| Compound | Symmetry | System | Theory | Result |
|---|---|---|---|---|
| Al2Ir2O7Zn | #160 | - | DFT-r2SCAN | formation energy per atom -1.90 eV/atom |
| BaCl6LaNa | #143 | - | DFT-r2SCAN | net spin moment 0.00 μ_B/atom |
| O4RaU | #166 | (01-12) facet | r2SCAN+rVV10 | surface energy 0.59 J m-2 |
| Cu2Si2Sm | #139 | (103) facet | RPBE | DFT-RPBE adsorption energy E_ads of H -0.31 eV; DFT-RPBE adsorption energy E_ads of N -0.43 eV; DFT-RPBE ΔΔE_ads(H − N) 0.12 eV |
| Na2Zn3PdCl12 | P-31m | - | rev-vdW-DF2 | net spin moment 0.00 μ_B/atom |
| Ge3O6Pb | #147 | (0001) facet | r2SCAN+rVV10 | ionization energy (IE) calculated with a semilocal XC functional 4.06 eV; electron affinity at the semilocal level 1.57 eV |
| Cl2TeZn2 | #119 | - | r2SCAN+rVV10 | average volume per atom 25.3 Å^3/atom |
| BBaGaO4 | #15 | - | DFT-r2SCAN | calculated band-gap energy 4.62 eV |